Calculated properties

| compound | case | method | remark | Ta 4f7/2 binding energy shift relative to the substrate peak [eV] |
|---|---|---|---|---|
| bare cubic TaN(100), distorted | surface Ta atom (bonded to 5 N, and to C of the adsorbate; 0.5 Å below the adsorbate-free surface's top heavy atom; one of 2 alike) beside reacted InMe3 (split into CH3In (on Ta) and 2 × CH3 (on Ta)), coverage 0.65 per nm² | RPBE ΔSCF on r2SCAN+rVV10 geometries | its lab check passed, but had no case like this; the thin slab distorts; the surface is metastable, as it has a lower form; the slab is probably too thin, so it may be 0.4 eV off; other products may be lower | -0.24 |